Simulation summary

krypton [Im3̄m] by r2SCAN+D3(BJ) → optical absorption threshold at 10 per micron 8.715 eV, R(589 nm) 3.288 %, refractive index at 589 nm 1.443, imaginary refractive index (589 nm) 0.000, refractive index at 193 nm 1.553, imaginary refractive index (193 nm) 0.000; vs expt.: Kr (solid, Fm-3m): refractive index 1.346 (at 546.1 nm, solid at the triple point)
HfMnCu₂S₄ [I4̄2m] by LC-ωPBE → calculated energy band gap 7.58 eV
lithium trisilicate [Pbcm], uniaxial strain ε = +1.6% along [100] by DD-r2SCANH → calculated energy band gap 9.80 eV
Tb₂Ba₃O₅Cl₂ [I4/mmm], -1.2% equibiaxial strain in (110) by DFT-PBEsol → highest spin magnetic moment among all atomic sites 5.755 μB, strain energy per atom 2.641 meV per atom, mean in-plane stress (negative in compression) -1.811 GPa
Al₄Mn₈TiTa₃ [Pm3̄m] by BLYP → electronic density of states near the Fermi level (within about 0.4 eV) 0.733 states/eV per atom, spin polarization near the Fermi level -79.18 %, highest spin magnetic moment among all atomic sites 1.291 μB
palladium(II) selenide [P6₃/mmc] by PET-OMat-S (machine-learned potential) (remark: doubtful: it includes the strain energy of another functional's geometry) → formation energy from the elements -0.26 eV atom⁻¹
chalcopyrite CuGaS2 [I-42d] by DFT-r2SCAN → elastic stiffness constant C33 119.3 GPa, elastic stiffness constant C44 52.69 GPa, ν_H 0.307, speed of sound (longitudinal, polycrystalline) 5.608 km s⁻¹, transverse elastic wave velocity in the polycrystal 2.957 km s⁻¹, Debye temperature (elastic) 370.1 K; vs expt.: Debye temperature 356 K (single crystal)
Sn₂Cd₂SiO₈ [C2/m] by DFT-HSE06 → calculated E_g (direct) 2.637 eV